With r2SCAN, we obtain for CuSiAsS in R3m (remark: without LO-TO splitting) an ω_max(Γ) of 561 cm-1.